Calculated properties

With r2SCAN+rVV10, we obtain for acetic acid adsorbed on Si(111), with one Cl on each top Si atom (molecularly adsorbed at 0.87 per nm²) a deformation energy of the surface of 0.00 eV, an adsorbate strain energy (distortion/interaction analysis) of 0.00 eV, an E_int between the deformed adsorbate and surface of -0.25 eV and a non-local van der Waals contribution to the adsorption energy of -0.16 eV.